DFT results

Ge7Si5 (Cm), +4.5% shear strain between [001] and [010]; GGA-PBEsol; energy relative to the unstrained cell: 6.755 meV/atom; shear stress: 2.213 GPa
YFe4Al8 (I4/mmm); LDA; density of states within about 0.4 eV of the Fermi level: 0.628 states/eV per atom; spin polarisation near the Fermi level: -16.96 %; largest spin moment on one atom: 1.200 μB
Sr2ZrTiO6 (P4/mmm), P = 6 GPa; HSE03; calculated smallest direct gap: 3.519 eV
ordered InAs0.6Sb0.4 (I-4m2), -1.6% equibiaxial strain in (001); GGA-PBEsol; energy relative to the unstrained cell: 3.386 meV/atom; mean in-plane stress, positive in tension: -1.115 GPa
PdNiAgIn2 (P3m1), +1.5% equibiaxial strain in (0001); WC; calculated band gap: 0.00 eV
Sr2NbRuO6 (I4/m); GGA-PBEsol; volume: 12.4 Å³ per atom
ordered In0.5Sc0.5N (P3m1); PET-OMAD-S (machine-learned potential) (remark: without LO-TO splitting); highest zone-center phonon: 574 cm⁻¹
niobium mononitride (I41md); PET-MAD-S 1.6 (machine-learned potential); elastic constant C44: 194.8 GPa